Computed values

Task: estimate the r2SCAN+rVV10 result for the RhTaO4(001) surface (space group No. 13) (film 10.2 angstroms in thickness).
Answer: surface energy 2.1 J/m2

Task: estimate the r2SCAN+rVV10 result for the (110) surface of Ti2CoGa (space group P4/mmm) (3.9 Å film).
Answer: surface energy 2.0 J/m2

Task: estimate the DFT-LDA result for the RhPt4(10-11) surface (space group No. 166) (film 7.1 angstroms in thickness) (remark: doubtful: it includes the strain energy of another functional's geometry).
Answer: surface energy 2.7 J/m2

Task: estimate the r2SCAN+D3(BJ) result for the Cs2IrFCl5(100) surface (space group No. 107) (film 3.6 angstroms in thickness).
Answer: surface energy 0.2 J/m2

Task: estimate the DFT (r2SCAN) result for the NaAuSe2(010) surface (space group No. 14) (film 12.5 angstroms in thickness).
Answer: surface energy 0.7 J/m2

Task: estimate the PET-OMat-S (machine-learned potential) result for the Hf3Zn2In(101) surface (space group No. 123) (film 11.7 angstroms in thickness).
Answer: surface energy 1.5 J/m2

Task: estimate the DFT (PBEsol) result for the (11-20) surface of RbNbCl6 (space group R-3m) (9.6 Å film).
Answer: surface energy 0.0 J/m2

Q: What does hybrid DFT (HSE06) give for the (100) surface of Ge5Si3C2 (space group Imm2) (3.6 Å film) (remark: doubtful: it includes the strain energy of another functional's geometry)?
A: The surface energy is 1.0 J/m2.

Task: estimate the DFT (PBEsol) result for the Ti2VMoC4(11-20) surface (space group No. 160) (film 4.5 angstroms in thickness).
Answer: surface energy 3.5 J/m2

Q: What does hybrid DFT (HSE06) give for the RhCu5(110) surface (space group No. 123) (film 5.5 angstroms in thickness) (remark: doubtful: it includes the strain energy of another functional's geometry)?
A: The surface energy is 1.6 J/m2.

Task: estimate the DFT (r2SCAN) result for the CuInS2(11-20) surface (space group No. 160) (film 9.7 angstroms in thickness).
Answer: surface energy 0.4 J/m2

Q: What does hybrid DFT (HSE06) give for the Ir3Rh(111) surface (space group No. 221) (film 13.2 angstroms in thickness) (remark: doubtful: it includes the strain energy of another functional's geometry)?
A: The surface energy is 2.6 J/m2.